First-principles data

Sr2AlTe4 (P21/m) by r2SCAN => mean density of states in a window of roughly ±0.4 eV centred on EF 0.074 states/eV per atom
LaAg2Zn (R-3m), neutral Zn-on-La antisite defect (Zn_La), 32-atom cell by HSE06 => mean density of states in a window of roughly ±0.4 eV centred on EF 0.493 states/eV per atom